CH2 adsorption complex on clean Co(0001), coverage 1.19 per nm², intact by rev-vdW-DF2 (remark: the same calculation in r2SCAN+rVV10 missed its lab check) => adsorption energy (negative if bound) -4.24 eV
cubic aluminum arsenide, Cl at the As position, charge +2, no free-carrier scattering, 1e20 defects/cm³ by PBEsol (partly with r²SCAN force constants) + T-matrix and Boltzmann transport (remark: the same calculation in r2SCAN missed its lab check on dopants that give free carriers; the defect's scattering is probably a little low; rough, as an atom is too loosely held to be harmonic) => mean phonon-defect scattering rate from the force-constant change alone (0.5 THz) 300 ns⁻¹, mean phonon-defect scattering rate from the force-constant change alone (1 THz) 220 ns⁻¹, mean phonon-defect scattering rate from the force-constant change alone (1.5 THz) 11 ns⁻¹, mean phonon-defect scattering rate from the force-constant change alone (2 THz) 39 ns⁻¹, mean phonon-defect scattering rate from the force-constant change alone (3 THz) 42 ns⁻¹, mean phonon-defect scattering rate from the force-constant change alone (4 THz) 33 ns⁻¹
a-InZnO (In:Zn = 5:1), H atom (neighbours In at 1.82 Å (which has 5 O); nearest O at 2.59 and 2.65 Å) at interstitial H (charge -1; as H on metal; nearest metals In at 1.8 Å, In at 2.6 Å, In at 2.7 Å, In at 3.0 Å and In at 3.1 Å) by HSE06 on r²SCAN geometries (remark: such values missed their lab check, which had only other elements; a learned potential made the glass; usually not the lowest form at this charge) => quadrupole coupling C_Q of ²H 0.045 MHz, field-gradient asymmetry η 0.11
monoclinic HfO2 (P21/c), Zr on Hf's site next to interstitial O, charge 0, on the O site with 3 Hf at 2.04 to 2.14 Å, atom: O with 1 O at 1.49 Å, 1 Zr at 2.19 Å and 2 Hf at 2.27 to 2.43 Å, part of the defect by PBEsol ΔSCF on r²SCAN geometries (remark: such values missed their lab check) => core-level O 1s binding-energy shift (relative to the mean over O's sites in the perfect crystal) 2.10 eV
decomposition of adsorbed Si(CH3)2(OC(CH3)(CHC(CH3)(O))) to adsorbed Si(CH3)(OC(CH3)(CHC(CH3)(O))) and adsorbed CH3 on Ir(111) by rev-vdW-DF2 (remark: this method missed its lab check) => activation barrier from the adsorbed reactant 0.27 eV
gaseous GeMe3(CH2tBu), name: trimethyl(neopentyl)germane by ωB97M-V without VV10//ωB97X-D3(BJ) (remark: not checked against measurements) => mean static electronic polarizability 19.5 Å³
ilmenite-type SrCeO3, stress-free, space group R-3 by HSE06 on r²SCAN+rVV10 geometries (remark: not checked against measurements; the ilmenite-type cell's phonons weren't tested) => computed band gap 4.16 eV
amorphous multicomponent oxide with In, Ga and Zn cations in a mole ratio of 5:1:6, O atom (bonded to 4 Zn at 1.93 to 2.10 Å), defect-free, quenched sample 1 by HSE06 on r²SCAN geometries (remark: such values missed their lab check; a learned potential made the glass) => quadrupole coupling C_Q of ¹⁷O 1.24 MHz
α-cristobalite SiO2(101) with 4.9 single silanols per nm², C atom (bonded to H, O and 2 C; one of 4 alike) of intact adsorbed Hf(OiPr)4, coverage 0.61 per nm² by PBEsol ΔSCF on r²SCAN+rVV10 geometries (remark: its lab check passed, but had no case like this; at best metastable, as a reacted form is lower) => core-level C 1s binding energy (from the vacuum level of the adsorbate-free surface, calibrated to one measured line) 291.64 eV
Mo(110) (clean surface), reaction MoO2(acac)2 → C10H13MoO6* + H* (by C-H scission; MoO2(acac)2 = bis(acetylacetonato)dioxomolybdenum) at a full inhibitor layer of aniline (bound by aniline → C6H6N* + ½ H2; 2.6 per nm²), less one molecule per cell,, 1.54 nm² cell by r²SCAN+rVV10 => Bader charge of the reacting Mo atom at the transition state 0.24 e, Bader charge of the reacting C atom at the transition state -0.20 e, Bader charge of the reacting H atom at the transition state -0.17 e
clean (110)-oriented GaAs surface, Cl atom (in Cl3Si; bonded to Si; one of 3 alike) of reacted SiCl4 (split into Cl3Si (on As) and Cl (on Ga)), coverage 0.74 per nm² by PBEsol ΔSCF on r²SCAN+rVV10 geometries (remark: its lab check passed, but had no case like this; other products may be lower) => core-level Cl 2p3/2 binding energy (from the vacuum level of the adsorbate-free surface, calibrated to one measured line) 204.91 eV
β-Si3N4(0001) with OH and NH coverages of 6.0 and 6.0 nm⁻², recoil ejection of Si(OH) from the surface, kick along the outward normal to the group Si(OH) as a whole, which has 3 Si-N bonds to the surface and whose Si lies 1.31 Å below the highest atom, 1.50 nm² cell at 0 K, one trajectory after a recoil of 22.09 eV by r²SCAN molecular dynamics => force pulling the Si(OH) back (at 5.58 fs) 7.34 eV/Å, force pulling the Si(OH) back (at 11.2 fs) 9.08 eV/Å, force pulling the Si(OH) back (at 17.85 fs) 8.47 eV/Å, force pulling the Si(OH) back (at 26.11 fs) 5.44 eV/Å, force pulling the Si(OH) back (at 35.83 fs) 3.63 eV/Å, force pulling the Si(OH) back (at 47.36 fs) 1.53 eV/Å